Task: estimate the SevenNet-l3i5 (machine-learned potential) result for KBiRu<sub>2</sub>O<sub>6</sub> (No. 44).
Answer: atomic volume 12.5 A^3/atom

Task: estimate the DFT (PBEsol) result for ordered CuIn<sub>0.75</sub>Ga<sub>0.25</sub>O<sub>2</sub> (No. 10) (+3% strain applied along the [100] axis).
Answer: length of lattice vector a 5.762 Å, b 3.194 Å, unit cell dimension c 11.45 Å, mass density 6.275 g/cm^3, avg. NN distance r<sub>NN</sub> 1.904 Å and min. Ga–1NN distance 2.036 Å

Q: What does HSE06@PBE give for ordered In<sub>0.5</sub>Al<sub>0.5</sub>Sb (No. 156)?
A: The calculated energy band gap is 1.11 eV.

Q: What does DFT (PBE) give for NiPt (R-3m) (+1% biaxial strain in the (0001) plane)?
A: The atomic volume is 13.7 A^3/atom.